amorphous indium gallium zinc oxide with an atomic ratio of In:Ga:Zn = 1:2:1, Zn atom (neighbours O at 1.93, 1.97, 2.06 and 2.19 Å; H at 1.72 Å; nearest metal Ga at 2.93 Å; 1.72 Å from the defect) at interstitial H (charge 0; as H on metal; nearest metals Zn at 1.7 Å, Ga at 2.3 Å, Ga at 2.6 Å, Ga at 2.9 Å and Ga at 3.0 Å) by LAK on r2SCAN geometries (remark: a learned potential made the glass; the isotropic part lacks core polarization; this form is never the stable one in HSE06) -> isotropic ⁶⁷Zn hyperfine coupling -46.4 MHz, principal ⁶⁷Zn hyperfine value (smallest in size) -24.9 MHz, principal ⁶⁷Zn hyperfine value (middle in size) -50.4 MHz, principal ⁶⁷Zn hyperfine value (largest in size) -63.9 MHz
an adatom of Cl on free-standing monolayer 1T-HfS2 by r2SCAN+rVV10 (remark: such values missed their lab check) -> transition level above valence band (+1/-1) 0.59 eV, transition level below conduction band (+1/-1) 1.04 eV, transition level relative to the vacuum level (+1/-1) -6.12 eV
Si3Ge:Ga (P-4m2, [Ga] = 7.5×10²⁰ cm⁻³, 2.08% of Si sites), ordered alloy, periodic array of neutral dopants, site beside 2 Si and 2 Ge, at the undoped r2SCAN lattice, site symmetry mm2, no spin-orbit coupling by DFT-r2SCAN (remark: not checked against measurements; another form is close in energy, and other methods may prefer it) -> energy of the conduction valley at 0.33 of the way from Γ to Z relative to the band edge (undoped host) 0.189 eV, change on doping in the energy of the conduction valley at 0.33 of the way from Γ to Z relative to the band edge 0.000 eV
c-In2O3, hafnium at the indium position (Hf_In), In(C2) site, q = +1, without phonon-carrier scattering by PBEsol (partly with r2SCAN force constants) + T-matrix and Boltzmann transport (remark: the same calculation in r2SCAN missed its lab check on dopants that give free carriers; the defect's scattering is probably a little low) -> threshold defect concentration (lowering the lattice thermal conductivity at 300 K by 10%) 2.5e+20 cm⁻³
amorphous indium gallium zinc oxide with an atomic ratio of In:Ga:Zn = 2:1:3, O atom (bonded to 3 In and 1 Zn; to 2 In and 2 Zn without the defect; 3.05 Å from the defect) at interstitial H (charge +1; as a hydroxyl; nearest metals Zn at 2.5 Å, In at 2.7 Å, In at 2.7 Å, In at 2.7 Å and Zn at 2.9 Å) by LAK on r2SCAN geometries (remark: such values missed their lab check; a learned potential made the glass; includes a lasting rearrangement of the glass) -> quadrupole coupling C_Q of ¹⁷O 1.79 MHz
MIM capacitor with TiN(001) electrodes, amorphous HfO2 and amorphous SiO2 dielectrics and 1.7 added O per nm², O atom (bonded to 1 Si at 1.62 Å and 1 Ti at 1.84 Å with an angle of 133°; 2.0 Å into the amorphous SiO2 from the electrode's outer plane) in a stack by DFT-r2SCAN (remark: one small model of the interface) -> Bader charge of O (ground state) -1.43 e, gain of electrons on the atom with a core hole (in the bands within about 1 eV of the Fermi level) 0.00
Sb-substituted 4H-SiC (P63mc, 2.08% of C atoms replaced, dopant density 1.0×10²¹ cm⁻³), neutral dopants periodically arranged on hexagonal sites (4 Si neighbors, symmetry 3m), undoped lattice constants from r2SCAN, SOC omitted by LAK on r2SCAN geometries (remark: not checked against measurements; another form is close in energy, and other methods may prefer it) -> shift of the valence band edge on doping (aligned at the host's cores) 0.289 eV, spectral weight kept by the valence band edge 59 %, share of the valence band edge on Sb 22 %
Si–O bond cleavage in the low-k organosilicate cluster model Si(CH3)(OH)2–OSiH3 by HF2⁻ with NH4⁺ in aqueous solution, explicit solvation by 3 extra waters, 1 molar etchant in preassociated form, associative channel by LC-ωPBE-D3(BJ)/SMD//B3LYP-D4 (remark: this method missed its lab check; the change with temperature is unreliable) -> log10 of the Eyring rate per bond in s⁻¹ (80 °C, 1 mol/L of preassociated etchant) -0.1
second transition state in the aqueous cleavage of the Zn-O bond of Zn(OH)(H2O)2-OZn(OH)(H2O)2 (a cluster model of an oxide of In, Ga, Zn or Sn, such as IGZO or ITO) by HF2⁻ with NH4⁺, 3 further explicit waters, etchant at 1 mol/L, its parts already together, a path on which the metal first binds the new group; at this point: Zn-O breaks by B3LYP-D4/C-PCM -> Zn-O distance (bond to the leaving group) 2.590 Å, magnitude of the imaginary frequency 117 cm-1
gas-phase reaction Hf(nPr)Cl3 → HfCl3 + nPr by a collision-limit estimate on ωB97M(2)//PBE0-D3(BJ) (remark: not checked against measurements) -> log10 of an upper bound on the high-pressure rate constant in s⁻¹ (200 °C) -15.0, log10 of an upper bound on the high-pressure rate constant in s⁻¹ (300 °C) -9.0, log10 of an upper bound on the high-pressure rate constant in s⁻¹ (400 °C) -4.8
corundum (Al2O3), oxygen self-interstitial (O_i), charge +2, spin 1, about C1 symmetry, nucleus: Al with 6 O at 1.77 to 1.94 Å, 1.87 Å from the atom with the most spin by DFT-HSE06 (remark: a lower, rearranged state exists; the ground state is unsure; the isotropic part lacks core polarization) -> principal ²⁷Al hyperfine value (smallest in size) -7.96 MHz, principal ²⁷Al hyperfine value (middle in size) -12.4 MHz, principal ²⁷Al hyperfine value (largest in size) -12.6 MHz
HCO on the Al-terminated (001) surface of θ-phase CuAl2 by optB88-vdW//rev-vdW-DF2 (remark: the same calculation in rev-vdW-DF2 missed its lab check) -> formation energy (against CH4(g), H2O(g) and H2(g)) 0.39 eV
amorphous indium gallium zinc oxide with an atomic ratio of In:Ga:Zn = 10:1:1, In atom (bonded to 5 O; 3.30 Å from the defect) at interstitial H (charge +1; as a hydroxyl; nearest metals In at 2.6 Å, In at 2.7 Å, In at 2.7 Å, Ga at 2.9 Å and In at 3.0 Å) by LAK on r2SCAN geometries (remark: such values missed their lab check, which had only other elements; a learned potential made the glass) -> quadrupole coupling C_Q of ¹¹⁵In -99 MHz
one Mo atom filling a single Al vacancy 2.1 Å beneath the Al/Ni-terminated (110) facet of NiAl by RPBE on rescaled rev-vdW-DF2 geometries (remark: the same calculation in rev-vdW-DF2 missed its lab check on pure metals) -> substitution energy (Mo taken from solid Mo, Al returned to solid Al) 1.86 eV, segregation energy (from the like site 4.2 Å deep, negative if this site is favored) -0.37 eV
amorphous InGaZnO4 (cooled at 3 K/ps), O atom (bonded to 1 In, 1 Ga and 2 Zn; to 1 Ga and 2 Zn without the defect; 3.95 Å from the defect) at an O vacancy holding one H (charge -1; as H on metal; the missing O was bonded to 3 Ga; nearest metals Ga at 1.9 Å, Ga at 2.4 Å, Ga at 2.5 Å, Ga at 2.7 Å and Zn at 3.4 Å) by DFT-r2SCAN (remark: such values missed their lab check; a learned potential made the glass; it may ionize in a larger cell; metals trap two of the electrons, and in HSE06 such forms are almost never as stable as charge +1; the sign means little, as η is near 1) -> quadrupole coupling C_Q of ¹⁷O -2.13 MHz, field-gradient asymmetry η 0.91
Pca2₁ HfO2 with 3.12% Ba on cation sites, compensated by vacancies on 1.56% of O sites, film constrained in plane to the (111) net of the polar phase, biaxially strained by +3%, own lowest-energy orientation, alloy modeled by one Hf31BaO63 SQS by HSE06 on r2SCAN+rVV10 geometries (remark: not checked against measurements) -> highest filled level relative to the polar Pca21 film's (aligned at the anions) 0.00 eV, lowest empty level relative to the polar Pca21 film's (aligned at the anions) 0.00 eV